Calculated properties

DFT-HSE06 run on KNaSnF6 (P312) finished: average electron effective mass = 0.70 mₑ
LDA (VWN) run on CsKCdS2 (P3m1) finished: average electron effective mass = 0.19 mₑ
DFT-PBEsol run on Cd5ZnS4Se2 (P3m1) finished: average electron effective mass = 0.10 mₑ
DFT-PBEsol run on SrCa2TeO6 (R-3) finished: average electron effective mass = 0.50 mₑ
DFT-r2SCAN run on Ba2Ga2Al2Se7S (Cm) finished: average electron effective mass = 0.35 mₑ
DFT-r2SCAN run on TlInSeBr6 (I-4) finished: average electron effective mass = 0.49 mₑ
DFT-HSE06 run on InAl2P2N (P3m1) finished: average electron effective mass = 0.15 mₑ
DFT-r2SCAN run on MgCd3Zn3Se7 (R3m) finished: average electron effective mass = 0.13 mₑ
MVS run on K2RbNbO4 (I-4) finished: average electron effective mass = 0.64 mₑ
BEEF-vdW run on Li4SrSb2 (R-3m) finished: average electron effective mass = 0.37 mₑ
DFT-PBEsol run on Rb2HfBr6 (Fm-3m) (remark: doubtful) finished: average electron effective mass = 1.21 mₑ
HISS+SOC run on RbCa2O6At (R-3) finished: average electron effective mass = 0.72 mₑ
DFT-PBEsol run on Ba2MgP2 (Cmc21) finished: average electron effective mass = 0.44 mₑ
DFT-PBEsol run on Ag2SiSTe2 (Cmc21) finished: average electron effective mass = 0.11 mₑ
TASK run on Zn4VPN6 (Cm) finished: average electron effective mass = 1.18 mₑ
mBEEF run on NaLiAl2Te4 (I-4) finished: average electron effective mass = 0.63 mₑ
optPBE-vdW run on Mg2PbI6 (C2/m) finished: average electron effective mass = 0.58 mₑ
r2SCAN+D3(BJ) run on Li2CaMgBr5Cl (P1) finished: average electron effective mass = 0.36 mₑ
r2SCAN+rVV10 run on Pb5STe4 (R3m) finished: average electron effective mass = 0.36 mₑ
DFT-PBEsol run on Zn3S2Te (R3m) finished: average electron effective mass = 0.13 mₑ
DFT (LDA) run on Sc2Br4ICl (Cm) finished: average electron effective mass = 1.04 mₑ
HISS run on Ga4Al3As7 (R3m) finished: average electron effective mass = 0.34 mₑ
DFT-r2SCAN run on GaAl2B2Sb5 (Imm2) (remark: doubtful: the gap is so narrow that the bands may be inverted) finished: average electron effective mass = 0.26 mₑ
r2SCAN+rVV10 run on Al3P2As (P3m1) finished: average electron effective mass = 0.32 mₑ